Simulation summary

Compound  Case  Method  Remark  rms EPR linewidth ΔB_rms (whole pattern, In, Ga and H hyperfine structure) [mT]  Standard deviation of the full EPR spectrum due to In, Ga and H hyperfine splittings excluding the largest-contributing nucleus [mT]  Fractional spin participation ratio in a supercell of approximately 170 atoms
amorphous InGaZnO4 generated with a cooling rate of 270 K/ps  interstitial H (charge 0; as H on metal; nearest metals Zn at 1.8 Å, Zn at 2.0 Å, In at 2.3 Å, Ga at 2.7 Å and Ga at 3.1 Å)  r²SCAN  not checked against measurements; a learned potential made the glass; this form is never the stable one in HSE06  17.8  12.0  0.043